Calculated properties

RbPuVCl6 in P-31c
functional: r2SCAN+U
formation energy from the elements: -2.13 eV atom⁻¹

Ce2FeIr3Si4 in P-4m2
functional: r2SCAN
abs(m_spin) on Ce (SOC): 0.70 μ_B
abs(m_spin) on Fe (SOC): 1.04 μ_B

C18H17N3O2 in P-1
functional: r2SCAN+rVV10
volume: 9.4 Å^3/atom

HfRhIrZn in F-43m, 193Ir Mössbauer spectrum
functional: r2SCAN
Ir isomer shift δ (vs. Ir metal): 0.09 mm/s
quadrupole splitting (QS) at the Ir site: 0.00 mm/s

C6H12ClNO3 in P21
functional: r2SCAN+rVV10
occupation n_2p per C atom: 2.7
C 2p-band center vs. VBM (occupied states): -4.69 eV
occupation n_1s per H atom: 0.6
H 1s-band center vs. VBM (occupied states): -5.32 eV
occupation n_2p per O atom: 4.6
O 2p-band center vs. VBM (occupied states): -3.43 eV

ZrFeRu2C in P4/mmm
functional: r2SCAN
formation energy from the elements: -0.27 eV atom⁻¹

Hf4CoRu3 in Pmmm
functional: r2SCAN
magnetic moment per atom: 0.15 Bohr magnetons per atom

MnTe6O13 in R-3
functional: r2SCAN+U
Bader partial charge averaged over Mn sites: 1.61 e
Bader partial charge averaged over Te sites: 2.42 e
Bader partial charge averaged over O sites: -1.24 e

La2Pt3CuSi4 in P-4m2
functional: r2SCAN
shortest Pt–Si distance: 2.44 angstrom
shortest Cu–Si distance: 2.49 angstrom
shortest La–Si distance: 3.25 angstrom

Ga4SbAs3 in P-43m
functional: r2SCAN+rVV10 shifted to the HSE06 gap
direct optical absorption coefficient α at λ = 589 nm: 6.1 per μm
η_max of an ideal 0.5 μm thick solar cell (direct transitions only): 24.9 %

AuRh(SO4)2 in C2/m
functional: r2SCAN
occupation n_2p per O atom: 4.9
O 2p-band center vs. VBM (occupied states): -4.88 eV

La5Fe2Al3 in Cmcm
functional: r2SCAN
N(EF): 0.79 per eV per atom

BaScSi in P4/nmm
functional: r2SCAN
mean atoms-in-molecules (AIM) basin volume for Ba: 32.8 Å^3
mean atoms-in-molecules (AIM) basin volume for Sc: 13.5 Å^3
mean atoms-in-molecules (AIM) basin volume for Si: 41.7 Å^3

Rb3Co2Br8 in R-3m
functional: r2SCAN+U+rVV10
volume: 33.5 Å^3/atom

DyPtAs in P63/mmc
functional: r2SCAN
G-modulus: 50.1 GPa
tensile modulus: 133 GPa
ν: 0.32
density: 12 g/cc
bulk modulus: 118 GPa
universal anisotropy factor AU: 0.35

LaPd6Te2 in I4mm
functional: r2SCAN
mean atoms-in-molecules (AIM) basin volume for La: 18.0 Å^3
mean atoms-in-molecules (AIM) basin volume for Pd: 18.5 Å^3
mean atoms-in-molecules (AIM) basin volume for Te: 27.3 Å^3